Computed values

The N(O)-Ga(Hf) associate in HfZrO4 (Pc, No. 7) (polar orthorhombic phase, Hf and Zr in alternate (001) planes, charge -1, spin 1/2, on the O site with 2 Hf and 1 Zr at a mean 2.11 Å, about C1 symmetry, nucleus: Zr with 6 O at 2.02 to 2.31 Å and 1 N at 2.25 Å, 2.25 Å from the atom with the most spin) was studied in PBEsol on HSE06 geometries (remark: this charge is never the stable one; the isotropic part lacks core polarization), where its axial ⁹¹Zr hyperfine coupling b (A∥ = a + 2b) equals -0.77 MHz.
Within r2SCAN on HSE06 geometries, Nb on Zr's site next to interstitial F in monoclinic ZrO2 (P21/c) (charge +1, spin 1/2, about C1 symmetry, nucleus: Zr with 7 O at 2.07 to 2.29 Å and 1 F at 2.25 Å, 2.22 Å from the atom with the most spin) (remark: a lower, rearranged state exists; the isotropic part lacks core polarization; in a test radical the isotropic part was over 25% off the all-electron value) is found to have an axial ⁹¹Zr hyperfine coupling b (A∥ = a + 2b) of -1.44 MHz.
The Zr(Hf)-Si(Hf) associate in m-HfO2 (charge -1, spin 1/2, about C1 symmetry, nucleus: Zr with 7 O at 2.09 to 2.22 Å, part of the defect, 3.33 Å from the atom with the most spin) was studied in PBEsol on HSE06 geometries (remark: the isotropic part lacks core polarization), where its axial ⁹¹Zr hyperfine coupling b (A∥ = a + 2b) equals 0.45 MHz.
Within DD-PBE0 on HSE06 geometries, Ca on Al's site next to Zr on Al's site in wurtzite AlN (P63mc) (charge +1, spin 1/2, about C1 symmetry, nucleus: Zr with 4 N at 1.99 to 2.07 Å, part of the defect, 4.73 Å from the atom with the most spin) (remark: the isotropic part lacks core polarization) is found to have an axial ⁹¹Zr hyperfine coupling b (A∥ = a + 2b) of -0.06 MHz.